Relaxed structures from a DFT study of interstitial K in MgZnO2 (Pmc21)

They can include metastable forms and reference structures, such as a clean host or a free molecule. Learned potentials proposed many of the starting structures, and made any amorphous part.

A periodic cell (KMg16O32Zn16, charge +1), relaxed in DD-RSH-CAM with forces of up to 0.12 eV/Å left:
65
Lattice="-6.5291 5.614 5.1527 -6.5291 5.614 -5.1527 -6.5291 -5.614 5.1527" pbc="T T T"
Mg -6.422 4.697 -2.627
Mg -9.799 4.615 -2.5
O -9.78 6.665 -2.418
O -8.029 3.658 -2.325
O -4.863 3.753 -1.99
O -9.78 4.705 -0.499
Mg -9.819 6.692 -0.453
Zn -8.065 3.617 -0.373
Zn -11.454 3.701 -0.238
Mg -9.782 0.949 0.022
Mg -6.555 0.94 -0.023
Mg -13.009 0.96 -0.026
Zn -4.923 3.776 -0.009
Mg -12.989 6.516 0.012
Zn -11.362 9.332 0.031
Mg -3.255 1.089 0.431
O -11.393 1.906 0.572
O -8.17 1.912 0.575
O -5.003 1.917 0.572
O -6.646 4.639 0.625
O -12.96 4.661 0.607
O -11.331 7.415 0.573
O -12.947 10.34 0.593
K -9.11 5.142 1.622
Zn -14.534 1.938 2.518
Zn -5.019 1.936 2.51
Zn -14.658 7.325 2.529
Mg -9.789 -0.933 2.576
Mg -6.596 -0.914 2.555
Zn -11.386 1.917 2.587
Zn -8.169 1.908 2.612
Mg -16.292 4.637 2.586
Mg -12.969 4.636 2.598
Zn -11.359 7.458 2.645
Mg -6.506 4.606 2.666
O -5.015 -1.955 2.902
O -8.179 -1.818 3.186
O -13.017 0.913 3.196
O -9.783 0.926 3.161
O -6.532 0.925 3.197
O -14.64 3.77 3.172
O -4.864 3.753 3.194
O -16.312 6.5 3.205
O -13.005 6.495 3.174
O -11.4 3.739 3.341
O -8.134 3.731 3.403
O -9.778 6.575 3.495
Mg -9.815 4.643 3.859
Mg -9.789 0.901 5.124
Zn -8.124 -1.818 5.172
Mg -13.098 0.898 5.161
Zn -14.717 3.713 5.159
Zn -11.593 3.622 5.433
Zn -7.99 3.63 5.461
O -8.04 -3.691 5.722
O -11.445 1.729 5.735
O -8.129 1.721 5.724
O -14.776 1.79 5.726
O -9.798 -0.949 5.773
O -9.801 4.64 5.754
O -16.301 4.7 5.772
O -13.142 4.713 5.768
Zn -11.435 1.746 7.709
Zn -14.713 1.932 7.867
O -13.104 0.874 8.314

A periodic cell (KMg16O32Zn16, net moment 1 μB), relaxed in DD-RSH-CAM with forces of up to 0.14 eV/Å left:
65
Lattice="-6.5291 5.614 5.1527 -6.5291 5.614 -5.1527 -6.5291 -5.614 5.1527" pbc="T T T"
Mg -6.417 4.698 -2.63
Mg -9.799 4.616 -2.495
O -9.78 6.663 -2.435
O -8.027 3.657 -2.341
O -4.862 3.752 -1.988
O -9.771 4.709 -0.499
Mg -9.819 6.695 -0.467
Zn -8.061 3.616 -0.383
Zn -11.448 3.704 -0.24
Mg -9.782 0.949 0.021
Mg -6.556 0.941 -0.023
Mg -13.006 0.961 -0.028
Zn -4.929 3.781 -0.005
Mg -12.988 6.515 0.011
Zn -11.358 9.33 0.031
Mg -3.255 1.09 0.431
O -11.392 1.907 0.569
O -8.17 1.913 0.574
O -5.003 1.919 0.569
O -6.656 4.642 0.633
O -12.954 4.663 0.608
O -11.328 7.41 0.572
O -12.945 10.343 0.591
K -9.135 5.129 1.616
Zn -14.53 1.938 2.518
Zn -5.022 1.936 2.51
Zn -14.657 7.319 2.53
Mg -9.79 -0.93 2.578
Mg -6.596 -0.912 2.555
Zn -11.386 1.916 2.586
Zn -8.171 1.912 2.612
Mg -16.29 4.637 2.585
Mg -12.966 4.637 2.596
Zn -11.352 7.457 2.643
Mg -6.504 4.604 2.669
O -5.016 -1.956 2.897
O -8.179 -1.812 3.19
O -13.016 0.91 3.197
O -9.783 0.927 3.166
O -6.536 0.924 3.198
O -14.637 3.772 3.171
O -4.861 3.753 3.193
O -16.313 6.497 3.206
O -13 6.494 3.176
O -11.399 3.74 3.344
O -8.138 3.739 3.405
O -9.772 6.568 3.499
Mg -9.817 4.641 3.873
Mg -9.789 0.899 5.127
Zn -8.121 -1.814 5.176
Mg -13.099 0.895 5.16
Zn -14.719 3.71 5.16
Zn -11.595 3.621 5.434
Zn -7.992 3.631 5.467
O -8.038 -3.691 5.721
O -11.447 1.727 5.738
O -8.128 1.72 5.724
O -14.779 1.782 5.728
O -9.799 -0.949 5.773
O -9.804 4.644 5.766
O -16.299 4.703 5.775
O -13.145 4.716 5.769
Zn -11.437 1.741 7.712
Zn -14.714 1.939 7.863
O -13.111 0.872 8.314
